First-principles data

crystal	space group	case	functional	remark	result	expt.
A15 Mo3Si	-	Rh(Mo) defect, 1 in 24	PET-OMat-S (machine-learned potential)	-	substitution energy E_sub 0.52 eV	-
cubic Mn3Ge	Pm-3m	(311) facet, 6.5 Å film	r2SCAN	-	magnetization M 2.82 μB per atom	-
YC2	C2/m	B substituting for C (next to 1 C), 1 in 16	PBEsol	-	density of states N(E) averaged over approximately E_F ± 0.4 eV 0.211 states/eV per atom	-
β-As2Te3	R-3m	B substituting for Te (6-fold site), 1 in 21	r2SCAN+D3(BJ)	-	substitution energy E_sub 2.53 eV	-
monoclinic Bi2TeSe2	Cm	-	LDA	-	formation energy per atom -0.26 eV/atom	Bi2TeSe2 (R-3m): formation enthalpy = -128 kJ/mol
tetragonal ScZrZn2	P4/mmm	V(Sc)[0] defect, 32-atom cell	PBEsol	-	density of states N(E) averaged over approximately E_F ± 0.4 eV 0.858 states/eV per atom	-
NaCu2H2Se2O10	C2/m	-	HSE06	doubtful	calculated largest gap near E_F 1.678 eV	-
Ti2GaN	P63/mmc	W substituting for Ti, 1 in 16	LDA	-	density of states N(E) averaged over approximately E_F ± 0.4 eV 0.439 states/eV per atom	-
monoclinic Mg2Cd5HgTe8	Cm	-	HSE06	-	calculated largest gap near E_F 1.657 eV; calculated E_gap (HOMO-LUMO) 1.657 eV	-
rhombohedral Zn3CdO8	R-3	-	HSE06	-	calculated E_gap 4.12 eV	-
ThCl4	I41/a	(110) surface, 9.1 Å film	PBEsol	-	specific surface energy 0.21 J/m^2	-
tetragonal HfTaMnAu9	I4/mmm	-	PBEsol	-	density of states N(E) averaged over approximately E_F ± 0.4 eV 0.949 states/eV per atom; spin polarization near E_F -15.96 %; highest spin moment of any atom 4.270 μ_B; Hf2MnAu9–Ta2MnAu9 mixing energy (P4/mmm endmembers as reference) -2.799 meV per atom	-